CsCuO (I4/mmm, tetragonal)
functional: r2SCAN+rVV10
magnetization M: 0.00 μB per atom

Nb3GeN (Cmcm, orthorhombic)
functional: r2SCAN
ΔEf: -0.83 eV per atom

MoS2 doped to 10^20.3 cm⁻³ with niobium and grown at 700 °C with the anion chemical potential a fraction 0.9 of the way from the anion-poor to the anion-rich limit
functional: VASP (PBEsol)
log10 p (cm^-3): 20.30
acceptor level above the valence band maximum: 0.0980 eV
base-10 logarithm of the equilibrium solubility in cm⁻³: 20.78
supersaturation (μ − μ_sat): -0.277 eV

titanium pyroarsenate (TiAs2O7) (C2, monoclinic)
functional: r2SCAN
ΔEf: -1.89 eV per atom

yttrium oxybromide (YOBr) (P4/nmm, tetragonal)
functional: r2SCAN+D4
magnetization M: 0.00 μB per atom

LaGa2 (P6/mmm, hexagonal)
functional: PBE
magnetization M: 0.00 μB per atom

NaAlGe (P4/nmm, tetragonal)
functional: r2SCAN
ΔEf: -0.26 eV per atom

zincblende beryllium polonide (F-43m, cubic)
functional: r2SCAN
ΔEf: -0.13 eV per atom

ZnS3 (P-421m, tetragonal)
functional: a fit to the RPA's screening (on r2SCAN's bands)
inverse screening radius: 1.20 Å⁻¹

PbThF6 (P-6m2, hexagonal)
functional: r2SCAN
mean atomic volume: 14.2 Å³ per atom

CdAlBSe4 (I-4)
functional: r2SCAN+rVV10
ΔEf: -0.61 eV per atom

TlBaOBr (P21/m, monoclinic)
functional: rev-vdW-DF2
mean atomic volume: 27.8 Å³ per atom

20 nm P-doped Si (7.5×10²⁰ cm⁻³) on B-doped Si (1×10¹⁸ cm⁻³) after annealing at 1250 °C for 0.0054 s with 0.68 times the interstitial concentration
functional: r2SCAN solubility by mass action in a pair-diffusion simulation
electrically active surface concentration: 33.0 10¹⁹ cm⁻³

HfO2: polar orthorhombic HfO2 with 4 C and 1 N added, and 3 O removed, in charge state +1, structure 471a10
functional: our DFT code (PBEsol)
energy relative to the initial configuration: -5.49 eV

EuFe2P2 (I4/mmm, tetragonal)
functional: r2SCAN
ΔEf: -0.82 eV per atom

Ag3Sb(001) surface (Pmmn, orthorhombic)
functional: RPBE
ΔE_S (RPBE): 0.25 eV